Calculated properties

single H-MoTe2 sheet lying on a polar single sheet of CuGaP2Se6, √3×√3 on 1×1 cells, rotated by 30°, the polar layer strained to fit, the polar layer's dipole towards H-MoTe2, which lies on its side with the Cu by r2SCAN+rVV10 (remark: not checked against measurements; the polarity is only the starting one, as the polar layer doesn't keep both) => interlayer binding energy 20.13 meV/Å², interlayer spacing between the facing atomic planes 3.450 Å, electrostatic potential step (vacuum above minus below) -0.070 V, electron transfer from the polar layer to H-MoTe2 1.30 ×10¹² cm⁻²
a bilayer of SnSSe (S-Sn-Se from the bottom) on GaSe sliding from AbbA BaC to AbbA CbA stacking, sites lettered from the bottom, anions in capitals, strained to a common lattice by rev-vdW-DF2 (remark: not checked against measurements; sensitive to the choice of valence shells) => interlayer binding energy (in AbbA CbA stacking) 17.00 meV/Å², sliding barrier (out of AbbA CbA stacking) 23.63 meV per unit cell, sliding barrier per area (out of AbbA CbA stacking) 1.919 meV/Å², sliding barrier (out of AbbA BaC stacking) 13.65 meV per unit cell, peak interlayer shear stress (out of AbbA CbA stacking) 421 MPa
5-layer stack of BN in Ab Bc Ca Ac Ca stacking, sites labeled bottom to top, uppercase for anions and lowercase for cations by optB86b-vdW (remark: not checked against measurements; this method probably binds layers somewhat too strongly) => interlayer binding energy (per interface) 25.44 meV/Å²
bilayer of MoSiGeN4 (N-Ge-N-Mo-N-Si-N from the bottom) on MoSi2N4 sliding from AbBcBbA BcCaCcB to AbBcBbA CaAbAaC stacking, bottom-up stacking notation, uppercase anions, strained into a commensurate 1×1 cell by DFT (LDA) (remark: not checked against measurements; the LDA lacks long-range dispersion) => interlayer binding energy (in AbBcBbA BcCaCcB stacking) 9.63 meV/Å²
WS2, 5 layers, AbA/BaB/CbC/BcB/CbC stacking, sites labeled bottom to top, uppercase for anions and lowercase for cations by optB86b-vdW (remark: not checked against measurements; this method probably binds layers somewhat too strongly) => interlayer binding energy (per interface) 25.33 meV/Å²
monolayer PtSe2 on a polar monolayer of α-In2Se3-type Ga2Se3, 1×1 on 1×1 cells, the polar layer strained to fit, the polar layer's dipole towards PtSe2, which lies on its fourfold side by rev-vdW-DF2 (remark: not checked against measurements; sensitive to the choice of valence shells) => interlayer binding energy 18.10 meV/Å², interlayer spacing between the facing atomic planes 3.020 Å
3-layer stack of H-MoTe2 in AbA BcB CbC stacking, sites labeled bottom to top, uppercase for anions and lowercase for cations by rev-vdW-DF2 (remark: not checked against measurements; sensitive to the choice of valence shells) => interlayer binding energy (per interface) 23.38 meV/Å²
bilayer of GaSe-type Ga2SSe (Se-Ga-Ga-S from the bottom) on ZrS2 sliding from AbC AccA to AbC BaaB stacking, bottom-up stacking notation, uppercase anions, strained into a commensurate 1×1 cell by optB86b-vdW (remark: not checked against measurements; sensitive to the choice of valence shells) => interlayer binding energy (in AbC AccA stacking) 20.86 meV/Å², sliding barrier (out of AbC AccA stacking) 21.58 meV per unit cell, sliding barrier per area (out of AbC AccA stacking) 1.851 meV/Å², sliding barrier (out of AbC BaaB stacking) 4.99 meV per unit cell, peak interlayer shear stress (out of AbC AccA stacking) 363 MPa
PtSSe over SnS2 (S, Pt and Se planes from the bottom up) under AbC AcB-to-AbC BaC sliding, bottom-up stacking notation, uppercase anions, strained into a commensurate 1×1 cell by rev-vdW-DF2 (remark: not checked against measurements; sensitive to the choice of valence shells) => interlayer binding energy (in AbC BaC stacking) 18.82 meV/Å², sliding barrier (out of AbC BaC stacking) 22.37 meV per unit cell, sliding barrier per area (out of AbC BaC stacking) 1.938 meV/Å², sliding barrier (out of AbC AcB stacking) 16.76 meV per unit cell, peak interlayer shear stress (out of AbC BaC stacking) 482 MPa
antiparallel bilayer made of MgBr2 lying on GaSe, transformed by interlayer sliding from AbbA BaC stacking into AbbA CbA stacking, bottom-up stacking notation, uppercase anions, strained into a commensurate 1×1 cell by rev-vdW-DF2 (remark: not checked against measurements; sensitive to the choice of valence shells) => interlayer binding energy (in AbbA CbA stacking) 13.79 meV/Å², sliding barrier (out of AbbA CbA stacking) 12.71 meV per unit cell, sliding barrier per area (out of AbbA CbA stacking) 1.016 meV/Å², sliding barrier (out of AbbA BaC stacking) 10.72 meV per unit cell, peak interlayer shear stress (out of AbbA CbA stacking) 230 MPa